DFT results

one Au atom on free-standing pristine monolayer 1T-HfS2, where it lands by r2SCAN+rVV10 => QB(Au) 0.05 e, shortest Au–S interatomic distance 2.25 angstrom, shortest Au–Hf interatomic distance 2.75 angstrom
Au on free-standing pristine 1L 1H-WSe2 under +4% biaxial strain (tensile), as adsorbed by r2SCAN+rVV10 => QB(Au) -0.09 e, site-projected moment of Au (Hirshfeld scheme) 0.54 μ_B, N↑ − N↓ 1 μ_B, shortest Au–Se interatomic distance 2.81 angstrom